Simulation summary

Sc2Fe3Al in P63/mmc by r2SCAN => bulk modulus B0 103 GPa
AsSe2 in C2, #5 by r2SCAN+rVV10 => E_f -0.10 eV per atom
Na2CuVO4 in Pmn21 by r2SCAN => E_f -2.02 eV per atom
BaCdTe2 in I4/mcm, #140 by a search for surface states (r2SCAN+rVV10) (remark: may differ on a face or cut of like energy) => calculated energy range of the band gap covered by surface states 0.00 eV, calculated in-gap extent of occupied surface states above the bulk VBM 0.00 eV, calculated energy depth to which empty surface states extend into the bandgap 0.00 eV
Ca3PbSSe3 in Pm-3m, #221 by r2SCAN+rVV10 => modulus of rigidity 35 GPa, Young's modulus (Y) 86 GPa
half-Heusler AsIrZr, elements: As and Ir by r2SCAN => minimum As/Ir site-exchange energy 5.78 eV
strontium tetrafluoroberyllate (SrBeF4) in P21/c, #14 by r2SCAN => cell volume per atom 12.7 Å³/atom
Hf3NSi3TaW(11-20) in P-31m, #162 by PBEsol => surface formation energy 2.43 J/m²